Calculated properties

r²SCAN+rVV10 run on BiSnIn₂ [Pmmn] finished: C11 = 92.0 GPa, C12 = 16.7 GPa, C13 = 50.3 GPa, C22 = 127 GPa, C23 = 13.5 GPa, C33 = 84.0 GPa
r2SCAN run on Zr₂YCa₃N₆ [C2/m] finished: C44 = 88.6 GPa, C55 = 89.6 GPa, C66 = 110 GPa, C15 = -2.8 GPa, C25 = 2.9 GPa, C35 = -0.1 GPa
r2SCAN run on MoVY₂Si₂C [Cm] finished: C44 = 113 GPa, C55 = 82.3 GPa, C66 = 82.7 GPa, C15 = 30.2 GPa, C25 = -2.0 GPa, C35 = -0.7 GPa
r²SCAN+rVV10 run on La8P4S3 [C2/m] finished: C46 = 0.2 GPa
r2SCAN run on Ca2Pt2Ga3Sn [Cm] finished: C11 = 105 GPa, C12 = 53.9 GPa, C13 = 33.7 GPa, C22 = 166 GPa, C23 = 85.0 GPa, C33 = 107 GPa
r2SCAN run on GaInAuCa [C2/m] finished: C44 = 52.8 GPa, C55 = 44.7 GPa, C66 = 31.2 GPa, C15 = -1.4 GPa, C25 = 5.2 GPa, C35 = 5.4 GPa
r²SCAN+U run on V3O5F [Pc] finished: C44 = 114 GPa, C55 = 116 GPa, C66 = 162 GPa, C15 = -6.0 GPa, C25 = -1.2 GPa, C35 = 0.9 GPa
r2SCAN run on bismuth oxide (Bi₂O₃) [P2₁/c] finished: C44 = 37.9 GPa, C55 = 28.1 GPa, C66 = 28.2 GPa, C15 = 2.1 GPa, C25 = 3.3 GPa, C35 = -3.0 GPa
r2SCAN run on In₃Au₂MgCa₂ [Cm] finished: C11 = 98.0 GPa, C12 = 39.0 GPa, C13 = 37.9 GPa, C22 = 107 GPa, C23 = 52.1 GPa, C33 = 88.3 GPa
r2SCAN run on Mo₂YCsO₈ [P2/c] finished: C11 = 50.0 GPa, C12 = 30.1 GPa, C13 = 18.3 GPa, C22 = 110 GPa, C23 = 28.1 GPa, C33 = 63.2 GPa
r²SCAN+rVV10 run on La₃GeSe₂ [Immm] finished: C11 = 121 GPa, C12 = 19.6 GPa, C13 = 67.0 GPa, C22 = 173 GPa, C23 = 19.2 GPa, C33 = 115 GPa
r²SCAN+rVV10 run on C₁₄H₁₈Cl₄MoN₂ [C2/m] finished: C46 = -1.3 GPa
r2SCAN run on TiGa₁₀Sr₃O₂₀ [C2/m] finished: C44 = 69.0 GPa, C55 = 55.1 GPa, C66 = 31.5 GPa, C15 = 10.0 GPa, C25 = 12.0 GPa, C35 = 1.0 GPa
r2SCAN run on PdNiMg₂ [P4/mmm] finished: C11 = 162 GPa, C12 = 55.5 GPa, C13 = 93.2 GPa, C33 = 115 GPa, C44 = 76.2 GPa, C66 = 47.0 GPa
r2SCAN run on Pt₅Rh₃ [P4/mmm] finished: C11 = 415 GPa, C12 = 159 GPa, C13 = 204 GPa, C33 = 345 GPa, C44 = 119 GPa, C66 = 78.5 GPa
r2SCAN run on Au₂Ir₃La₆ [C2/m] finished: C46 = 6.5 GPa
r2SCAN run on PbB2O3F2 [P31m] finished: C11 = 239 GPa, C12 = 57.3 GPa, C13 = 20.8 GPa, C33 = 86.7 GPa, C44 = 38.6 GPa, C15 = 7.2 GPa
r²SCAN+rVV10 run on C4H6Cl4N2Te [P-1] finished: C11 = 12.8 GPa, C12 = 7.1 GPa, C13 = 9.4 GPa, C22 = 17.5 GPa, C23 = 8.1 GPa, C33 = 19.5 GPa
r2SCAN run on Y2MnRh3 [R-3m] finished: C11 = 213 GPa, C12 = 76.1 GPa, C13 = 96.3 GPa, C33 = 238 GPa, C44 = 32.0 GPa, C14 = 8.5 GPa
r2SCAN run on Ag₅Sc₄Y [P4/mmm] finished: C11 = 115 GPa, C12 = 70.1 GPa, C13 = 69.0 GPa, C33 = 120 GPa, C44 = 42.1 GPa, C66 = 44.2 GPa
r2SCAN run on Ca3LaP3 [P213] finished: C11 = 114 GPa, C12 = 24.8 GPa, C44 = 26.8 GPa
r2SCAN run on VTiLa₂S₆ [P2₁/c] finished: C11 = 106 GPa, C12 = 67.2 GPa, C13 = 52.5 GPa, C22 = 138 GPa, C23 = 57.1 GPa, C33 = 159 GPa
r2SCAN run on AlLaSr [Cmcm] finished: C11 = 44.7 GPa, C12 = 13.4 GPa, C13 = 15.8 GPa, C22 = 30.3 GPa, C23 = 11.8 GPa, C33 = 59.4 GPa
r²SCAN+U run on CoNa₂GeO₄ [Pmn2₁] finished: C11 = 153 GPa, C12 = 58.0 GPa, C13 = 45.3 GPa, C22 = 132 GPa, C23 = 65.0 GPa, C33 = 106 GPa